In6Al3GaP10 [C2] by r2SCAN => average electron effective mass 0.16 mₑ